| crystal | case | method | remark | transition level above valence band of amorphous InGaZnO4 (+1/0) [eV] | transition level below conduction band of amorphous InGaZnO4 (+1/0) [eV] | transition level above valence band of amorphous SiO2 (+1/0) [eV] | transition level below conduction band of amorphous SiO2 (+1/0) [eV] | transition level above valence band of amorphous InGaZnO4 (0/-1) [eV] | transition level below conduction band of amorphous InGaZnO4 (0/-1) [eV] |
|---|---|---|---|---|---|---|---|---|---|
| chlorine interstitial near the heterointerface of an amorphous SiO2 film on amorphous InGaZnO4 | within amorphous InGaZnO4, 0.1 Å off interface 2, attached to 1 O in charge state q = +1, to 1 In and 1 Si in charge state q = -1 | HSE06 | one site in one model; a metastable level; the glass itself may hold the carrier; this method missed its lab check | 1.98 | 0.65 | 3.14 | 4.34 | 0.98 | 1.64 |